Formula & Space group & Theory & Remark & Result \\
\hline
Li$_2$AlF$_6$ & P$\bar{3}$m1 & GGA-PBEsol & without LO-TO splitting & highest optical phonon frequency at Γ 618 1/cm \\
ordered InAs$_{0.5}$Sb$_{0.5}$ & P4/nmm & PET-OMat-S (machine-learned potential) & - & formation energy 0.0 eV atom⁻¹ \\